{"formula": "Ho3SnN", "sg": "Pm-3m", "case": "partner: TiN(001)", "xc": "r2SCAN", "work of adhesion to TiN(001) by r2SCAN [J/m²]": 1.88, "wetting ratio with TiN(001) by r2SCAN": 0.94}
{"formula": "KTiNbO5", "sg": "Pnma", "xc": "r2SCAN+rVV10", "shear modulus [GPa]": 41, "Young's modulus [GPa]": 106}